- Ta2Te3Se in P3m1: DFT (LDA) heat of formation -0.45 eV/atom
- Fe3Au3O8 in R32: DFT-PBEsol heat of formation -0.57 eV/atom
- Ge3Si5 in P3m1: DFT-PBE heat of formation 0.03 eV/atom
- trigonal Al3As8B5 in P3m1, trigonal: PBE+D3(BJ) heat of formation 0.23 eV/atom
- MoS2Se2Sn, 2D form: PET-MAD-S 1.6 (machine-learned potential) heat of formation -0.44 eV/atom
- monoclinic AgCu7O4 (silver copper oxide) in P2/m, monoclinic: WC heat of formation -0.31 eV/atom
- rhombohedral Eu4Fe3B6 (europium iron boride) in R-3m, rhombohedral: PBE+U heat of formation -0.08 eV/atom
- trigonal ZrMoC (zirconium molybdenum carbide) in P31m, trigonal: PET-MAD-S 1.6 (machine-learned potential) heat of formation -0.49 eV/atom
- orthorhombic Sm2Sc2Ni7Si2 (samarium scandium nickel silicide) in Pbam, orthorhombic: DFT-PBE heat of formation -0.55 eV/atom
- TaCr2MoCN3 in P3m1: DFT-PBEsol (remark: doubtful: it includes the strain energy of another functional's geometry) heat of formation -0.57 eV/atom
- tetragonal Gd5Zn2Sn intermetallic in I4/mcm, tetragonal: PBE+U heat of formation -0.36 eV/atom
- Na2V3Cl8 in R-3m: SevenNet-0 (machine-learned potential) (remark: not the ground state) heat of formation -1.44 eV/atom
- monoclinic Bi4F3N3 in C2/m, monoclinic: SevenNet-0 (machine-learned potential) heat of formation -0.62 eV/atom
- orthorhombic CuSeTeV in Pmm2, orthorhombic: rev-vdW-DF2 heat of formation -0.22 eV/atom
- rhombohedral CHfSiV in R3m, rhombohedral: MACE-MPA-0 (machine-learned potential) heat of formation -0.50 eV/atom
- cubic CdCuSb (cadmium copper antimonide) in F-43m, cubic: DFT-PBE heat of formation -0.01 eV/atom